Simulation summary

DFT-r2SCAN run on B1 Ba1 Li1 O3 (space group P2_1/c) finished: E_form = -2.83 eV/atom
DFT-r2SCAN run on Li5 P1 S1 (space group P6_3/mmc), (10-11) slab finished: E_surf = 0.64 J/m²
DFT-r2SCAN run on Ca1 Cd2 P2 (space group P-3m1) finished: energy liberated on incorporation of O2 = 7.87 eV per molecule, first-step O2 uptake by mass = 13.1 %
AFQMC on cohesion (with the RPA's size correction) run on As1 F6 K1 Rb2 (space group Fm-3m) finished: cohesive energy from auxiliary-field quantum Monte Carlo = 3.707 eV/atom, ratio of the correlation contribution to the total cohesive energy = 39 %
DFT-r2SCAN run on Na2SiP2 (space group Ibam) finished: E_form = -0.53 eV/atom
r²SCAN+rVV10 run on wurtz-stannite Ag2CdGeS4, (120) slab (remark: perhaps lowered by a distortion) finished: E_surf = 0.37 J/m²
DFT-HSE06 run on Al1 Cu1 Se4 Zn2 (space group Cm) finished: calculated E_g (direct) = 1.72 eV
r²SCAN+rVV10 run on Cu4Te3S (space group Pmn21), (001) surface finished: E_surf = 0.41 J/m²
DFT-r2SCAN run on Zn2CrN3 (space group Cmc21), (010) surface finished: electron work function = 4.33 eV
DFT-r2SCAN run on B1 C1 Sc1 (space group Cmcm) finished: net spin moment = 0.00 Bohr magnetons per atom
DFT-r2SCAN run on Be3 O4 Zn1 (space group I-42m) finished: shear modulus = 115 GPa, Young modulus = 289 GPa
AFQMC on cohesion (against r²SCAN) run on Ba2 O6 Te1 Zn1 (space group Fm-3m) finished: AFQMC correction to the cohesive energy = -0.03 eV/atom
DFT-r2SCAN run on Co1 Cu1 Sn2 Zr2 (space group I-42d) finished: bulk modulus = 126 GPa
DFT-r2SCAN run on Ni2 O5 Zn1 (space group C2/m) finished: E_form = -0.98 eV/atom
DFT-r2SCAN run on Al3 Zr2 (space group Fdd2), (151) slab finished: E_surf = 1.82 J/m²
r²SCAN+rVV10 run on Bi1 Sb3 Se6 (space group P2_1/m) finished: shear modulus = 10 GPa, Young modulus = 26 GPa
PBEsol+DMFT at 600 K run on Li7 Nb12 O24 (space group P-1) finished: magnetic-ion contribution to the states at the poorer edge of the DMFT gap (0 if there is no gap or a wide band sets it) = 0.00 %
DFT-r2SCAN run on ordered ZnSe0.5S0.5 (space group P-4m2) finished: shear modulus = 33 GPa, Young modulus = 85 GPa
r²SCAN, for the best-conducting or the mean polarisation run on Ca3 H8 La1 (space group Pm-3m), wavelength: 633, thickness: 10 finished: energy of the first plasmon for the polarisation of highest conductivity or averaged over polarisations = 1.41 eV
diffusion Monte Carlo on cohesion (with LDA's fixed nodes) run on Al11 N1 O15 (space group P1) finished: E_coh (DMC) = 6.35 eV/atom
DFT-r2SCAN run on Ca1 Cl1 In1 O2 (space group C2/m) finished: net spin moment = 0.00 Bohr magnetons per atom
DFT-r2SCAN run on Ta5Mo11 (space group P4/mmm) finished: theoretical density = 12.50 g/cm3, energy above the convex hull of competing phases = 1 meV per atom, cohesive energy = 6.53 eV/atom, total DOS at the Fermi energy = 0.42 per eV per atom
r²SCAN+rVV10 run on In7 Nd1 Pt2 (space group I4/mmm), (102) slab finished: E_surf = 1.18 J/m²
DFT-r2SCAN run on Al1 Mo2 Na1 O8 (space group C2/c) finished: shear modulus = 24 GPa, Young modulus = 60 GPa
DFT-r2SCAN run on Cu1 In2 P1 S2 (space group I-4m2) finished: calculated bandgap energy = 0.22 eV
DFT-HSE06 run on Tl3PmSe3 (space group P21/m) (remark: 4f levels left out) finished: calculated bandgap energy = 1.45 eV
DFT-HSE06 run on Mn2 O8 Ti3 (space group P4_332) finished: volume = 11.9 A^3/atom
DFT-r2SCAN run on Na2MgGeO4 (space group I-4) finished: bulk modulus = 68 GPa
AFQMC on the volume (with the RPA's size correction) run on ordered Ga0.5Al0.5As0.5P0.5 (space group Cc) finished: AFQMC atomic volume = 21.52 A^3/atom, ΔV/V (AFQMC − DFT) = -0.2 %, auxiliary-field QMC bulk modulus B = 83.8 GPa
DFT-r2SCAN run on FeBe3 (space group Pm-3m), (221) surface finished: electron work function = 4.63 eV
DFT-r2SCAN run on Ga1 Gd1 Zn1 (space group P6_3/mmc), (11-24) slab finished: E_surf = 1.26 J/m²
r²SCAN+U run on Mg2 O4 V1 (space group I4_1/amd) finished: calculated bandgap energy = 0.70 eV